Formula	System	Functional	Remark	Result
Hf in place of one Al atom 5.8 Å below the Al-terminated RuAl(100) surface	-	rev-vdW-DF2	-	z(Hf) − z(top atoms of clean surface) -5.75 Å; Hf offset from the lattice site 0.04 Å; r(Hf–nearest Ru) 2.66 Å; r(Hf–nearest Al) 3.00 Å; partial charge on Hf from Bader analysis 1.42 e; greatest distance moved by a host atom 0.11 Å
Hf-substituted PtSi(011) (Si-terminated, one Si → Hf, site depth 5.1 Å)	axes b < a < c	rev-vdW-DF2	-	z(Hf) − z(top atoms of clean surface) -5.09 Å; Hf offset from the lattice site 0.41 Å; r(Hf–nearest Pt) 2.58 Å; r(Hf–nearest Si) 2.94 Å; partial charge on Hf from Bader analysis 1.73 e; greatest distance moved by a host atom 0.64 Å
Hf in place of one Sc atom 0.2 Å below the Al/Sc-terminated Al3Sc(111) surface	-	rev-vdW-DF2	-	z(Hf) − z(top atoms of clean surface) -0.35 Å; Hf offset from the lattice site 0.11 Å; r(Hf–nearest Al) 2.78 Å; partial charge on Hf from Bader analysis 0.68 e; greatest distance moved by a host atom 0.03 Å
Hf in place of one Cu atom 5.4 Å below the Cu(100) surface	-	rev-vdW-DF2	-	z(Hf) − z(top atoms of clean surface) -5.26 Å; Hf offset from the lattice site 0.10 Å; r(Hf–nearest Cu) 2.60 Å; partial charge on Hf from Bader analysis 1.35 e; greatest distance moved by a host atom 0.23 Å
Hf-substituted Al₃Ti(110) (Al-terminated, one Al → Hf, site depth 4.0 Å)	-	rev-vdW-DF2	-	z(Hf) − z(top atoms of clean surface) -3.92 Å; Hf offset from the lattice site 0.04 Å; r(Hf–nearest Ti) 2.80 Å; r(Hf–nearest Al) 2.88 Å; partial charge on Hf from Bader analysis 0.30 e; greatest distance moved by a host atom 0.21 Å
Hf substituting for one Pd atom at a depth of 4.5 Å in Pd(111)	-	rev-vdW-DF2	-	z(Hf) − z(top atoms of clean surface) -4.47 Å; Hf offset from the lattice site 0.04 Å; r(Hf–nearest Pd) 2.75 Å; partial charge on Hf from Bader analysis 1.71 e; greatest distance moved by a host atom 0.06 Å
Hf in place of one Mo atom in the top plane of the stepped Mo(321) surface	-	rev-vdW-DF2	-	z(Hf) − z(top atoms of clean surface) 0.26 Å; Hf offset from the lattice site 0.27 Å; r(Hf–nearest Mo) 2.76 Å; partial charge on Hf from Bader analysis 0.74 e; greatest distance moved by a host atom 0.06 Å
Hf-substituted IrSi(011) (Si-terminated, one Si → Hf, site depth 2.7 Å)	axes b < a < c	rev-vdW-DF2	a whole plane shifted sideways, so it may depend on the slab's size	z(Hf) − z(top atoms of clean surface) -2.33 Å; Hf offset from the lattice site 0.35 Å; r(Hf–nearest Ir) 2.52 Å; r(Hf–nearest Si) 2.97 Å; partial charge on Hf from Bader analysis 1.68 e; greatest distance moved by a host atom 0.58 Å
substitutional Hf at the Si site 4.9 Å below the Ni/Si-terminated NiSi(111) surface	axes b < a < c	rev-vdW-DF2	-	z(Hf) − z(top atoms of clean surface) -4.65 Å; Hf offset from the lattice site 0.37 Å; r(Hf–nearest Ni) 2.46 Å; r(Hf–nearest Si) 2.81 Å; partial charge on Hf from Bader analysis 1.48 e; greatest distance moved by a host atom 0.49 Å
NiSi₂(111) slab with one Hf atom substituted at the Ni site 0.7 Å below its Si-terminated surface	-	rev-vdW-DF2	-	z(Hf) − z(top atoms of clean surface) -0.10 Å; Hf offset from the lattice site 0.62 Å; r(Hf–nearest Si) 2.66 Å; partial charge on Hf from Bader analysis 1.26 e; greatest distance moved by a host atom 0.61 Å
Hf in place of one Mo atom 4.6 Å below the Si-terminated hexagonal MoSi2(10-11) surface	-	rev-vdW-DF2	-	z(Hf) − z(top atoms of clean surface) -4.52 Å; Hf offset from the lattice site 0.05 Å; r(Hf–nearest Si) 2.59 Å; r(Hf–nearest Mo) 3.13 Å; partial charge on Hf from Bader analysis 1.17 e; greatest distance moved by a host atom 0.10 Å
one Hf atom in Ir(111) (substitutional site, top surface layer)	-	rev-vdW-DF2	-	z(Hf) − z(top atoms of clean surface) 0.25 Å; Hf offset from the lattice site 0.25 Å; r(Hf–nearest Ir) 2.77 Å; partial charge on Hf from Bader analysis 1.64 e; greatest distance moved by a host atom 0.04 Å